DFT results

According to DFT (PBEsol), the (010) surface of FeAsCl (Pmn21) (17.2 Å film) (remark: doubtful) has an average nearest-neighbor distance ⟨dNN⟩ of 2.226 Å, a slab thickness between the outermost nuclei of 16.19 Å and a shortest interatomic distance of 2.150 Å.
At the optB86b-vdW level, sulfur substituting for phosphorus (next to 3 Al and 1 In) in CuPt-ordered InAlP2 (No. 160) (1 out of 14) (remark: doubtful: it includes the strain energy of another functional's geometry) shows a substitutional energy of 0.3 eV.
Experimentally, BN (F-43m) has a static permittivity of 7.1 (zincblende). According to DFT (PBE), zinc-blende BN has a static dielectric constant ε0 of 7.
According to RPBE, the neutral fluorine interstitial in Cd2Hg3Se2Te3 (No. 8) (30-site supercell, all Δμ = 0 relative to the elemental phases) (remark: doubtful: it includes the strain energy of another functional's geometry) has a defect formation energy of -1.8 eV.
According to vdW-DF-cx, zinc-blende CdS(110) (8.4 Å thick film) (remark: doubtful: it includes the strain energy of another functional's geometry) has an E_surf of 0.5 J m⁻².
At the HSE03 level, B2NP (No. 160) shows a calculated width of the largest electronic gap close to EF of 0.900 eV and a calculated energy gap between occupied and unoccupied states of 0.900 eV.
According to DFT (LDA), phosphorus substituting for oxygen (site 1 of 2) in HfThSi2O8 (No. 119) (1 out of 24) has a M_tot per cell of 1 μB and a maximum local spin moment of 0.297 μB.
According to DFT (PBEsol), the (100) surface of tetragonal BaPbO3 (I4/mcm) (12.0 Å film) has an E_surf of 0.8 J m⁻².